[HSE06 ΔSCF on r²SCAN+rVV10 geometries] Si(100)(2×1) with 0.5 ML OH and 0.5 ML H paired on each dimer, with OH confined to one side of the row, Hf atom (in C6H16HfN2; bonded to 2 N, and to 2 O of the surface) of the adsorbed product of the step O-H* + O-Hf(NEtMe)3* → (O)2Hf(NEtMe)2* + HNEtMe (earlier: Hf(NEtMe)4 binds at O-H and loses NEtMe as HNEtMe), coverage 0.85 per nm² (remark: its lab check passed, but had no case like this; its calibration, in a metal, may not carry over; the product may have lower forms; less sure, as electrons probably drifted into a level that the hole pulls down; less sure for a transition metal in a compound): Hf 4f7/2 core ionization energy (relative to the vacuum level of the surface with no adsorbate, calibrated using one experimental peak) = 20.26 eV